DFT results

DFT-r2SCAN gives the (010) surface of Ta2VO6 (C2/m) (5.6 Å film) an ionisation energy of 2.9 eV.
SG4 predicts that Hf₂ZrCo₂Si₃ (#63) has a mean density of states in a window of roughly ±0.4 eV centred on EF of 0.736 states/eV per atom.
mBEEF gives the TiRh(0 1 0) surface (#63) (9.3 Å thick film) a vacuum work function of 4.2 eV.
DFT-HSE06 predicts that SrZn₃ (#166) (remark: doubtful: it includes the strain energy of another functional's geometry) has a ΔEf of -0.2 eV per atom.
DFT-PBEsol gives a neutral Ga-site vacancy (V_Ga) in CaNi₂Ga₂ (#139) (25 atoms per supercell, pure elements as reference) an E_f of 2.1 eV.
DFT-HSE06 gives a neutral La-on-Ir antisite in LaIr2Al3 (Cmcm) (24-atom cell, from the pure elements) (remark: doubtful: it includes the strain energy of another functional's geometry) an E_f of 4.3 eV.
DFT-HSE06 predicts that a (101) film of CoIn2 (about 8 Å thick, with Ir for the outermost Co) has a spin polarization ratio near the Fermi energy of 16.54 % and a largest atomic spin magnetic moment of 1.869 Bohr magnetons.
DFT-PBEsol gives ZrSe₂ (#227) a ΔEf of -1.3 eV per atom.
HSE12 predicts that the Na₄AgI₅(112̄0) surface (#166) (4.5 Å thick film) has an ionisation energy of 6.4 eV.
DFT-r2SCAN gives WRh2 (I41/amd) a calculated bandgap of 0.0 eV.
TASK predicts that Ho2O3 (P-3m1) (remark: not the ground state) has a largest atomic spin magnetic moment of 3.868 Bohr magnetons.
HSE06+D3(BJ) gives P incorporated on the Se sublattice (P_Se) (site 1 of 8) in ordered TaW₀.₅Mo₀.₅Se₄ (#156) (1 out of 24) a mean density of states in a window of roughly ±0.4 eV centred on EF of 0.279 states/eV per atom.